DFT results

TaCl4_ad on N-term. ε-TaN(10-11)
functional: detailed balance with unit sticking on optB88-vdW//rev-vdW-DF2
remark: the same calculation in rev-vdW-DF2 missed its lab check on binding energies
log10 of the desorption rate constant in s⁻¹ (200 °C): -35.6
log10 of the desorption rate constant in s⁻¹ (300 °C): -26.2
log10 of the desorption rate constant in s⁻¹ (400 °C): -19.7

α-cristobalite SiO2(101) with 4.9 Q³ silanols/nm², C atom (in C4H13HfN2O; bonded to 3 H and N; C-N 1.47 Å; one of 3 alike) of the adsorbed product of the step O-Hf(C5H5)(NMe2)2* + H2O → O-Hf(NMe2)2(OH)* + CpH (earlier: HfCp(NMe2)3 binds at O-H and loses NMe2 as HNMe2), at a coverage of 0.61/nm²
functional: PBEsol ΔSCF on r2SCAN+rVV10 geometries
remark: not checked against measurements; the product may have lower forms
core-level C 1s binding-energy shift (relative to C bonded to 3 H and N in gaseous HfCp(NMe2)3): 0.23 eV

gaseous SiCl2I⁺, singlet, cation of: dichloroiodosilyl radical
functional: ωB97X-D3(BJ)
zero-point energy: 0.142 eV

H/Si(100)-(2×1) at one H per dimer atom, reaction Hf(MeCp)2Me(OMe) → Hf(MeCp)2(OMe)* + Me* (opening one of the surface's Si-Si bonds; Hf(MeCp)2Me(OMe) = methoxo(methyl)bis(methylcyclopentadienyl)hafnium), supercell area 1.18 nm², p_gas = 10 Pa
functional: transition-state theory on HSE06-D3(BJ)//r2SCAN+rVV10
remark: r2SCAN+rVV10 missed its lab check on sticking probabilities; from a constrained structure, not a true saddle; the product can fall back, so it assumes a further step that takes 1 s; with estimated vibrations
log10 of the net rate per site in s⁻¹, ignoring competing reactions (150 °C): -9.2
log10 of the net rate per site in s⁻¹, ignoring competing reactions (250 °C): -7.8
log10 of the net rate per site in s⁻¹, ignoring competing reactions (350 °C): -7.8
log10 of the net rate per site in s⁻¹, ignoring competing reactions (450 °C): -8.7

isolated Cl adatom on an unsupported 1T-PtSe2 monolayer
functional: rev-vdW-DF2
remark: not checked against measurements
formation energy when neutral (from Cl2 gas): -0.07 eV

monoclinic (P21/c) HfO2 with Mg on 3.12% of the cation sites and compensating vacancies on 1.56% of the O sites, clamped to the polar phase's (001) plane at +3% biaxial strain, in its own lowest orientation, one quasi-random Hf31MgO63 cell
functional: PBEsol
remark: not checked against measurements
shortest edge of the pseudocubic cell: 5.077 Å
middle edge of the pseudocubic cell: 5.166 Å
longest edge of the pseudocubic cell: 5.377 Å

Pca2₁ HfO2 with La on 6.25% and W on 3.12% of the cation sites, cell relaxed to zero stress, single Hf29La2WO64 SQS, all units switched together via the tetragonal structure
functional: PBEsol
remark: the same calculation in r2SCAN+rVV10 missed its lab check; real films switch at far lower fields
intrinsic coercive field from the path's steepest slope (forward): 11.8 MV/cm
intrinsic coercive field from the path's steepest slope (backward): 13.4 MV/cm

low-density amorphous InGaZnO4 (5.53 g/cm³), 24 Zn atoms, quenched, defect-free, sample ID 5
functional: LAK on r2SCAN geometries
remark: such values missed their lab check; a learned potential made the glass
mean size of the quadrupole coupling C_Q of ⁶⁷Zn (over all): 25.1 MHz
mean size of the quadrupole coupling C_Q of ⁶⁷Zn (over the 16 bonded to 4 O): 23.8 MHz
mean size of the quadrupole coupling C_Q of ⁶⁷Zn (over the 6 bonded to 5 O): 22.7 MHz